Within HSE06 ΔSCF on r2SCAN+rVV10 geometries, a Zr atom (in C8H26N4Zr; bonded to 4 N, and to 2 O of the surface) of reacted Zr(NMe2)4 (turned into C8H26N4Zr (with H2 from the slab, on O)) on (001)-oriented monoclinic HfO2 after surface hydroxylation (7.6 × 10¹⁴ OH/cm² in bridging sites) (coverage 0.95 per nm²) (remark: not checked against measurements; other products may be lower; less sure for a transition metal in a compound) is found to have a core-level binding-energy shift of Zr 3d5/2 with respect to Zr bonded to 4 N in Zr(NMe2)4 vapor of 1.28 eV.